Calculated properties

the gas-phase dissociation nBuOH → nBu + OH, parent molecule: 1-butanol; r2SCAN-D4//ωB97X-D3(BJ) (remark: not checked against measurements); bond dissociation energy at 0 K 3.68 eV
amorphous Al2O3 with 7.2 OH per nm², reaction Ru(tmm)(CO)3 → Ru(tmm)(CO)2* + CO (Ru(tmm)(CO)3 = tricarbonyl(trimethylenemethane)ruthenium) at a full inhibitor layer of bis(dimethylamino)dimethylsilane (bound by SiMe2(NMe2)2 + H* → SiC4H12N* + C2H7N; 1.8 per nm²), less one molecule per cell,, 1.11 nm² cell; r2SCAN+rVV10 (remark: an unconfirmed saddle; one patch of a glass that a learned potential made; the slab has a lower form); reacting Ru-O distance at the transition state 2.67 Å; reacting Ru-C distance at the transition state 2.51 Å
low-density amorphous structure of InGaZnO4 at 4.75 grams per cubic centimetre, O atom (bonded to 2 In, 1 Ga and 1 Zn; 3.09 Å from the defect) at an O vacancy (charge 0; the missing O was bonded to 1 In and 3 Zn; nearest metals Zn at 1.6 Å, In at 1.6 Å, Zn at 2.3 Å, Zn at 3.0 Å and Zn at 3.1 Å); HSE06 on r2SCAN geometries (remark: such values missed their lab check; a learned potential made the glass; includes a lasting rearrangement of the glass); quadrupole coupling C_Q of ¹⁷O -3.06 MHz
dissociation of adsorbed RuO4 into adsorbed RuO3 and O on Ru(0001); rev-vdW-DF2 (remark: this method puts whole depositions too far uphill); reaction energy (each species adsorbed separately) -1.22 eV
N vacancy near the interface of Si3N4 on the polar faces of GaN, 6.0 Å into the GaN from interface 2, the N face, (000-1), of GaN against Si3N4, total charge +2, reaction: H in the N vacancy → the vacancy + H on a nearby anion; HSE06 (remark: one path at one site in one model; the products have a lower arrangement; not checked against measurements); reverse barrier 1.26 eV; reaction energy (final less initial state) 1.11 eV
clean (100) surface of MgO, surface Mg atom (bonded to 5 O, and to N of the adsorbate; level with the adsorbate-free surface's top heavy atom) beside intact adsorbed aniline, adsorbate coverage of 0.71 per nm²; HSE06 ΔSCF on r2SCAN+rVV10 geometries (remark: its calibration, in a metal, may not carry over); core-level Mg 2p3/2 binding energy (from the vacuum level of the adsorbate-free surface, calibrated to one measured line) 53.59 eV
RuO4 adsorbed on bare β-Mo2N(001), coverage 0.69 per nm², intact; rev-vdW-DF2 (remark: partly dissociated, with a bond stretched by over 18%; the surface is metastable, as it has a lower form); shortest bond from adsorbate O to surface Mo 1.83 Å
adsorbed O atom on amorphous SiO2 (4.1 OH/nm²), 0.69 adsorbates per nm²; CCSD(T)-corrected RPA+rSE//r2SCAN+rVV10 (remark: not checked against measurements; distant slab atoms move, so it may depend on the cell's size; one small patch, and a learned potential made the glass; the surface is metastable, as it has a lower form; a bond of the surface opens); adsorption energy (negative if bound) -1.69 eV
reaction cyclo[CH2CH2CHCHCH]* → CpH* + H* on Si-terminated TiSi(210) (axes b < c < a); RPBE//rev-vdW-DF2; activation barrier from the adsorbed reactant 0.95 eV
monoclinic zirconia (space group P21/c, no. 14), cerium at the zirconium position (Ce_Zr); DD-RSH-CAM (remark: not checked against measurements); zero phonon line (hole capture at charge -1) 4.33 eV; relaxation energy (hole capture at charge -1) 1.21 eV; mean phonon energy (hole capture at charge -1) 78 meV; lower bound on the Huang Rhys factor (hole capture at charge -1) 15.5; classical barrier to nonradiative capture (hole capture at charge -1) 2.02 eV; emission peak if radiative (hole capture at charge -1) 3.12 eV
gas-phase reaction GaH2(NiPr2) → GaH2(NHiPr) + propene; transition-state theory on CCSD(T)//PBE0-D3(BJ) (remark: not checked against measurements); log10 of the high-pressure rate constant in s⁻¹ (200 °C) -19.0; log10 of the high-pressure rate constant in s⁻¹ (300 °C) -13.3; log10 of the high-pressure rate constant in s⁻¹ (400 °C) -9.3
(123) twin boundary in C54 TiSi2, axis convention a < b < c (shortest to longest); PBEsol (remark: not checked against measurements; a lower structure may exist); grain boundary energy 1.654 J/m²
wurtzite GaN with Lu on 16.7% of the cation sites, (0001) film at +2% biaxial strain, one quasi-random Ga40Lu8N48 cell; r2SCAN+rVV10; mean Bader charge of Ga 1.64 e; mean Bader charge of Lu 1.97 e; mean Bader charge of N -1.69 e
O-Hf2 dangling bond near the amorphous-HfO2/monolayer-MoS2 heterointerface, depth in a-HfO2 = 1.2 Å, relative to interface 1; HSE06+D3(BJ) (remark: one site in one model; shallow levels aren't counted); stable charge with the Fermi level at the VBM of monolayer MoS2 1 e; stable charge with the Fermi level at the CBM of monolayer MoS2 -1 e
the gas-phase ion-pair formation e⁻ + WOF2 → WF2⁺ + O⁻ + e⁻; PBE0-D3(BJ)//ωB97X-D3(BJ) (remark: not checked against measurements); thermochemical threshold energy at 0 K 14.39 eV
lone rhodium adatom at an A step on Rh(111) whose edge has tin in every second site; RPBE (remark: the same calculation in r2SCAN+rVV10 missed its lab check on barriers; the added element's arrangement is assumed); hopping barrier on the upper terrace 0.123 eV; hopping barrier along the step's foot 0.602 eV; barrier for descending the step by a hop, from its upper edge 0.753 eV; Ehrlich-Schwoebel barrier by a hop (descent saddle less terrace saddle) 0.632 eV; barrier for descending the step by exchange, from its upper edge 0.179 eV; Ehrlich-Schwoebel barrier by exchange (descent saddle less terrace saddle) 0.058 eV
surface reaction Ir(PF3)2(a) → Ir(PF3)(a) + PF3(a) over Si-terminated IrSi(011) (axes b < a < c); RPBE//rev-vdW-DF2 (remark: this method puts whole depositions too far uphill); reaction energy (each species adsorbed separately) 0.44 eV
reaction of HF with Si(OSiH3)F2–OSiH3 (model compound for SiO2) that cleaves the Si–O linkage in aqueous solution, extra explicit waters: 3, etchant: 1 M, mechanism: associative; PBE0-D3(BJ)/SMD//B3LYP-D4 (remark: this method missed its lab check); Gibbs energy barrier at 25 °C (largest rise from the reactants or any minimum reached first) 50.4 kJ/mol; log10 of the Eyring rate per bond in s⁻¹ (25 °C, 1 mol/L of etchant) 4.0
one Cs atom on free-standing graphene with a four-atom hole (one C and its three neighbours); r2SCAN+rVV10 (remark: this method missed its lab check); binding energy (at its deepest site, against the free atom, positive if bound) 3.29 eV; energy relative to the free atom (at the transition state for passing through) 3.30 eV; energy relative to bulk Cs (at its deepest site) -2.51 eV; energy relative to bulk Cs (at the transition state for passing through) 4.07 eV; energy relative to an adatom on the pristine sheet (at its deepest site) -1.54 eV; energy relative to an adatom on the pristine sheet (at the transition state for passing through) 5.04 eV
clean (110) surface of tungsten, C atom (in C8H8O2Ru; bonded to 2 H and 2 C; one of 2 alike) of reacted tricarbonyl(1,3-cyclohexadiene)ruthenium (split into C8H8O2Ru (on W) and CO (on W)), adsorbate coverage of 0.88 per nm²; r2SCAN on r2SCAN+rVV10 geometries (remark: other products may be lower); Bader charge of C (ground state) 0.03 e; range of the initial-state C 1s shifts over the like atoms (highest less lowest) 0.16 eV
bare molybdenum(110), reaction MoO2Cl2 → MoO2Cl* + Cl* at a full inhibitor layer of trichloro(propyl)silane (bound by Si(nPr)Cl3 → SiC3H7* + 3 Cl*; 2.0 per nm²), cell footprint 1.54 nm²; r2SCAN+rVV10 (remark: the inhibitors move aside, over an unknown barrier); Bader charge of the reacting Cl atom at the transition state -0.61 e
perovskite-phase SrTiO3, (111) film at +2% biaxial strain, space group Cc, pseudocubic axes a ≤ b ≤ c; PBEsol (remark: the same calculation in r2SCAN+rVV10 missed its lab check; functionals give different space groups; the cell is polar, so this may be a frozen ferroelectric's response; r2SCAN+rVV10 missed a lab check of how strain shifts anatase's soft mode; omits the quantum motion that keeps real SrTiO3 non-polar); soft-mode frequency along a 36 cm-1; soft-mode frequency along b 43 cm-1; soft-mode frequency along c 43 cm-1; soft-mode share of the ionic permittivity along a 0.25; soft-mode share of the ionic permittivity along b 0.39; soft-mode share of the ionic permittivity along c 0.40
amorphous mixed oxide of indium, gallium and zinc in the atomic proportions 3:1:1, O atom (neighbours Ga at 1.82 Å (which has 4 O), In at 2.07 Å (5 O), In at 2.09 Å (6 O)), defect-free, melt-quenched sample 4, broadened by 1 eV, energy scale aligned to the experimental peak of ZnO; r2SCAN with half a core hole (remark: such values missed their lab check; a learned potential made the glass); onset of the O K-edge absorption (where the cross-section reaches 0.25 Mb) 531.91 eV; centroid of the O K-edge absorption (over 528 to 548 eV) 539.11 eV; peak energy of the O K-edge absorption (1st of 4 peaks) 534.8 eV; peak energy of the O K-edge absorption (2nd of 4 peaks) 537.8 eV; peak energy of the O K-edge absorption (3rd of 4 peaks) 540.1 eV; peak energy of the O K-edge absorption (4th of 4 peaks) 546.4 eV
cubic zinc-blende Al0.75Sc0.25N with 8.33% of the cations substituted by Y, stress-free, Al32Sc12Y4N48 SQS supercell, one configuration; PBEsol (remark: not checked against measurements); lattice constant a 4.562 Å
tetragonal (P42/nmc) ZrO2 with uncompensated O vacancies on 1.56% of the O sites, coherent with the polar phase's (111) plane at -2% biaxial strain, in its own energetically preferred orientation, Zr32O63 simulation cell; r2SCAN+rVV10; mean Born effective charge of Zr 5.40 e; mean Born effective charge of O -2.74 e
Ru adatom on the Al-terminated (210) surface of CsCl-type RuAl, lowest-energy termination, no surface reconstruction; RPBE (remark: the same calculation in r2SCAN missed its lab check on pure metals' adatoms; its lowest form is Ru on Al's site plus Al adatom; uses lower magnetic states in which it wasn't relaxed); migration barrier (along [001]) 0.77 eV; activation energy of diffusion, formation plus migration (along [001], stoichiometric crystal at 300 °C) 2.01 eV; migration barrier counted from the lowest metastable state on its path (along [001]) 0.77 eV
amorphous In-Ga-Zn oxide (In:Ga:Zn = 1:2:1), O atom (bonded to 1 Ga and 2 Zn; 3.32 Å from the defect) at interstitial H (charge -1; as H on metal; nearest metals Ga at 1.7 Å, In at 2.1 Å, In at 2.4 Å, Zn at 2.8 Å and In at 3.0 Å); r²SCAN (remark: such values missed their lab check; a learned potential made the glass; usually not the lowest form at this charge; includes a lasting rearrangement of the glass); quadrupole coupling C_Q of ¹⁷O 5.16 MHz; field-gradient asymmetry η 0.10
HCl adsorbed on the clean p(2×2) Si0.5Ge0.5(100) surface with buckled dimers, coverage 0.82 per nm², reacted: split into Cl (on Si) and H (on Ge), 1 Cl-H bond opened; ωB97M-V//r2SCAN+rVV10 (remark: the same calculation in r2SCAN+rVV10 missed its lab check; one random arrangement of the alloy; other products may be lower); reactive adsorption energy from the gas (negative if exothermic) -2.57 eV
gas-phase dissociative ionization e⁻ + AuCl(CNMe) → Au(CNMe)⁺ + Cl + 2 e⁻, CNMe: methyl isocyanide; ωB97M-V//ωB97X-D3(BJ) (remark: not checked against measurements); thermochemical threshold energy at 0 K 10.98 eV
Hf0.5Zr0.5O2 (polar orthorhombic, Pca2_1) co-doped with Al on 6.25% and Ga on 6.25% of cation sites, with charge-compensating vacancies on 3.12% of the O sublattice, cell relaxed to zero stress, single Hf14Zr14Al2Ga2O62 SQS, lowest-energy polarization inversion path found with no imposed uniformity, 32 f.u.; r2SCAN+rVV10 (remark: the polar phase is strongly distorted); volume per cation site (at the transition state) 32.73 Å³; calculated band gap (at the transition state) 4.04 eV
intermediate in the gas-phase ligand-exchange reaction BBr3 + AlCl3 → BBr2Cl + AlBrCl2, S = 0, new bonds formed and old bonds not yet broken; ωB97M-V//ωB97X-D3(BJ) (remark: not checked against measurements); enthalpy at 298 K relative to the separated reactants -33.6 kJ/mol
Ru on W's site beside a vacancy of S in free-standing monolayer 2H-WS2; r2SCAN+rVV10 (remark: not checked against measurements); binding energy (positive if they attract) (between neutral defects) 1.67 eV